Calculated properties

Task: estimate the r2SCAN result for RbLuTe2 in R-3m (on the lattice of CsLuTe2) (remark: without LO-TO splitting).
Answer: top zone-centre optical mode 141 cm⁻¹

Task: estimate the r2SCAN result for Ag2Au in I4/mmm ((001) plane strained biaxially by +1%) (remark: without LO-TO splitting).
Answer: top zone-centre optical mode 151 cm⁻¹

Task: estimate the HSE06 result for KSeO2H in P2_1/m (remark: without LO-TO splitting).
Answer: top zone-centre optical mode 2045 cm⁻¹

Task: estimate the r2SCAN result for Al3As2Sb in P3m1 (at 2 GPa) (remark: without LO-TO splitting).
Answer: top zone-centre optical mode 393 cm⁻¹

Q: What does PET-OMAD-S (machine-learned potential) give for In3SbTe2 in Immm (with the lattice vectors of Sc3SbTe2) (remark: without LO-TO splitting)?
A: The top zone-centre optical mode is 177 cm⁻¹.

Task: estimate the r2SCAN result for InTe in Fm-3m (-3% uniaxial strain along [111]) (remark: without LO-TO splitting).
Answer: top zone-centre optical mode 87 cm⁻¹

Q: What does HSE06 give for TiWCoCu in Pmmm (uniaxial [001] strain of -1%) (remark: without LO-TO splitting)?
A: The top zone-centre optical mode is 347 cm⁻¹.

Q: What does r2SCAN+D3(BJ) give for AgNCO in Cmcm (remark: without LO-TO splitting)?
A: The top zone-centre optical mode is 2182 cm⁻¹.